Calculated properties

hexagonal BN, H–vacancy complex (H_i–V_N), at the measured lattice, charge -1, C1 but nearly Cs symmetry
functional: r2SCAN
H-B bond distance at the defect site: 1.168 Å
total spin moment m_spin: 1 Bohr magnetons